DFT results

CoSi2 (Fm-3m), Ti migration by the vacancy mechanism, on Co's site, paired with a vacancy of Co; r²SCAN (remark: this method missed its lab check; an upper bound); activation energy of diffusion at a fixed vacancy concentration 1.20 eV
NiAl (Pm-3m), vacancy-mediated Fe diffusion, substitutional on the Ni site, paired with V_Ni; optB86b-vdW on r²SCAN geometries (remark: the same calculation in r2SCAN missed its lab check; an upper bound); activation energy of diffusion at a fixed vacancy concentration 2.80 eV